First-principles data

With DFT-PBEsol, we obtain for Fe6CoGe in P4/mmm a volume of 11 Å3/atom.
With DFT-PBEsol, we obtain for IrRu in I41/amd a D_calc of 17.81 g/cc, an average nearest-neighbor distance of 2.684 Å, an a-axis length of 3.796 Å, a unit-cell parameter c of 7.589 Å and a mean Ru-site bond distance (CN = 12) of 2.684 Å.
Calculations on W2MoSe2Te4 in P3m1 with HISS yield a calculated minimum direct energy gap of 0.595 eV.
Calculations on C3S8 in P-1 (at 1.5 GPa) with PET-OMat-S+D3(BJ) (machine-learned potential) (remark: without LO-TO splitting) yield a highest phonon wavenumber at q = 0 (without LO–TO splitting) of 1386 cm-1.